[r2SCAN+U and HSE06] FeGeO3 clinopyroxene in C2/c: highest polar longitudinal frequency = 863 cm-1
[r2SCAN and r2SCAN+rVV10] C3HO6Tb in Pnma, orthorhombic (remark: has imaginary modes): highest polar longitudinal frequency = 3145 cm-1
[r2SCAN] ordered Sn0.25Ge0.5Si0.25 in I-42d, tetragonal: highest polar longitudinal frequency = 391 cm-1
[r2SCAN and r2SCAN+rVV10] Al1 Se6 Y3 in Cmc21, orthorhombic: highest polar longitudinal frequency = 397 cm-1
[r2SCAN] Al1 Cu1 S4 Zn2 in I-42m, tetragonal: highest polar longitudinal frequency = 468 cm-1
[PBEsol+U] Mn1 P1 S3 in P-31m, trigonal: highest polar longitudinal frequency = 588 cm-1
[r2SCAN] La2 O12 W3 in C2/c, monoclinic: highest polar longitudinal frequency = 975 cm-1
[r2SCAN] N12 P6 Te1 Zn4 in I-43m, cubic: highest polar longitudinal frequency = 1142 cm-1
[r2SCAN] Na4B2O5 in C2/c: highest polar longitudinal frequency = 1447 cm-1
[r2SCAN and HSE06] F1 O7 Ru1 Ta2 in Cmmm, orthorhombic: highest polar longitudinal frequency = 864 cm-1
[r2SCAN and r2SCAN+rVV10] C6H16Cl2N2O3 in P21: highest polar longitudinal frequency = 3397 cm-1
[r2SCAN] Ba1 Lu2 O4 in Pnma, orthorhombic: highest polar longitudinal frequency = 578 cm-1